## Ru(0001) surface with a 1/4 ML p(2×2) oxygen adlayer in hcp hollow sites, surface Ru atom (bonded to 9 Ru, and to C of the adsorbate; 1.2 Å below the adsorbate-free surface's top heavy atom) beside reacted Hf(MeCp)2Me(OMe) (split into C13H17HfO (on O) and CH3 (on Ru)), coverage = 0.57/nm2
RPBE ΔSCF on r2SCAN+rVV10 geometries results
remark: its lab check passed, but had no case like this; other products may be lower
core-level Ru 3d5/2 binding energy (from the Fermi level, calibrated to one measured line): 279.66 eV
core-level Ru 3d5/2 binding-energy shift (relative to the substrate's own line): -0.33 eV

## α-Ge, substitutional Pt (Pt_Ge), charge-state-specific ground-state geometry
DD-r2SCAN results
remark: the spin is unsure
transition level above valence band (+1/0): 0.11 eV
pressure coefficient of the transition level's height above the valence band (+1/0): -6 meV/GPa
pressure coefficient of the transition level's depth below the conduction band (+1/0): 54 meV/GPa
measured: Ge (Fd-3m): defect level below the conduction band = 0.21 eV (for Pt, electron trap, donor assignment questioned, DLTS)

## amorphous indium gallium zinc oxide with an atomic ratio of In:Ga:Zn = 2:1:1, In atom (bonded to 5 O; to 6 O without the defect; 2.66 Å from the defect) at an O vacancy holding two H (charge +2; as one H on metal and a hydroxyl; the missing O was bonded to 1 In, 2 Ga and 1 Zn; nearest metals Ga at 1.7 Å, Zn at 2.0 Å, In at 2.2 Å, Ga at 2.9 Å and In at 3.8 Å)
LAK on r2SCAN geometries results
remark: such values missed their lab check, which had only other elements; a learned potential made the glass
quadrupole coupling C_Q of ¹¹⁵In: -201 MHz

## (2×2) reconstruction of clean InP(111)A, reaction Ga(CH3)3(g) → Ga(CH3)2* + CH3* (dissociative adsorption; Ga(CH3)2 goes to the P atom and CH3 to the In atom) at two bonded surface atoms (bare In and bare P), 1.80 nm² simulation cell
r2SCAN+rVV10 results
Bader charge of the reacting In atom at the transition state: 0.98 e
Bader charge of the reacting P atom at the transition state: -0.98 e
Bader charge of the reacting Ga atom at the transition state: 1.25 e
Bader charge of the reacting C atom at the transition state: -0.47 e

## fluorine-passivated wurtzite ZnO(101̄0) with 11.9 fluorine atoms per nm², reaction Zn(acnac)* + F* + Hacnac(g) → Zn(acnac)2* + HF(g) (acnac = 4-iminopent-2-en-2-olate) at a top Zn atom (originally bonded to 4 F and 1 O), in-plane supercell area: 1.34 nm2
HSE06-D3(BJ)//r2SCAN+rVV10 results
remark: not checked against measurements; the surface is metastable, as it has a lower form
reaction energy of the ligand's uptake: -0.74 eV

## Si₃H₈* → SiH₃SiH₂* + SiH₃* on tetragonal MoSi₂(112) (Si-terminated) with 2.4 (CH₃)₃CN/nm² preadsorbed, periodic surface cell of 1.65 square nanometres
harmonic transition-state theory on RPBE//rev-vdW-DF2 results
remark: the barrier may be too high, as the path starts above the reactants' lowest state; the layer rearranges into a higher form than its reference, and a lower one may exist; only an estimate, as no saddle converged; the reactant is unbound in this method, so this means little
log10 of the forward rate constant in s⁻¹ (200 °C): -11.1
log10 of the forward rate constant in s⁻¹ (300 °C): -7.1
log10 of the forward rate constant in s⁻¹ (400 °C): -4.3

## monoclinic Al₇BN₈ [Cm], Fe at the B position (Fe_B), ordered alloy
DD-RSH-CAM results
remark: this method missed its lab check on levels
emission width at 300 K (hole capture at charge -1): 0.66 eV

## polar orthorhombic (Pca21) ZrO2 with Ce on 6.25% of the cation sites, (001) film at +3% biaxial strain, one quasi-random Zr30Ce2O64 cell, uniform polarization reversal with oxygen crossing the cation planes, through Pbcm
DFT-LDA results
remark: the same calculation in r2SCAN+rVV10 missed its lab check; real films switch at far lower fields
intrinsic coercive field from the path's steepest slope (forward): 12.5 MV/cm
intrinsic coercive field from the path's steepest slope (backward): 12.4 MV/cm